First-principles data

When Fe substituting for Mn in In<sub>2</sub>AgMnTe<sub>4</sub> [I-42m] (1 of 4 replaced) is calculated with DFT-PBEsol, the substitution energy E<sub>sub</sub> is 0.3 eV.
When Si substituting for B in Be<sub>2</sub>H<sub>4</sub>BNO<sub>3</sub>F<sub>2</sub> [R3] (1 of 4 replaced) is calculated with r2SCAN+rVV10, the substitution energy E<sub>sub</sub> is 2.1 eV.
When Ga substituting for Cd in ZnCd<sub>2</sub>Se<sub>3</sub> [Imm2] (1 of 10 replaced) is calculated with PET-MAD-S 1.6 (machine-learned potential), the substitution energy E<sub>sub</sub> is 0.5 eV.
When W substituting for Nb (next to 2 Cu and 12 Nb) in Nb3Cu2 [I4/mmm] (1 in 15) is calculated with AM05 (remark: doubtful: it includes the strain energy of another functional's geometry), the substitution energy E<sub>sub</sub> is -0.1 eV.